Simulation summary

DFT-PBE run on NiAl(10-10) surface (R-3m), 5.5 Å thick film finished: specific surface energy = 1.6 J/m²
PBE+D3(BJ) run on HfNbS4 (P2/m), two-dimensional structure, 1 ML finished: WF = 5.4 eV
GLLB-SC run on WTeS (Cm) finished: hole effective mass (harmonic mean over directions) = 1.115 m_0
DFT-PBE run on Zr4N4Cl3Br, neutral v_Cl defect (site 1 of 2) in a sheet, 36-atom supercell (remark: doubtful: the moment doesn't fit the electron count, so bands are partly filled on this k-mesh) finished: calculated maximum gap around the Fermi energy = 1.798 eV, calculated energy separation between the highest filled and lowest empty states = 0.000 eV
DFT (LDA) run on MnP-type CrP(001) surface (Pnma), 8.8 Å thick film (remark: doubtful) finished: WF = 5.0 eV
DFT-PBEsol run on Au3CuIn2 (P4mm), Ag_Au defect (next to 1 Au, 4 Cu and 5 In), site fraction 1/12 finished: density of electronic states g(E) within roughly 0.4 eV on either side of the Fermi level = 0.308 states/eV per atom
DFT-r2SCAN run on ScBC(11-20) surface (P63/mmc), 8.7 Å thick film finished: density of electronic states g(E) within roughly 0.2 eV on either side of the Fermi level = 0.315 states/eV per atom
DFT-r2SCAN run on Sn6SiGe3 (Pm) finished: alloy formation enthalpy from the Cm parent compounds Sn3Ge2 and Sn3Si2 = 1.827 meV per atom